## La3AgAl3Ge2 (P-62m)
r²SCAN results
Ge quadrupolar coupling magnitude: 67.0 MHz
highest NQR transition frequency for Ge: 11.2 MHz

## SrCoRhGe2 (I-4m2)
r²SCAN results
magnetization M: 0.00 μB per atom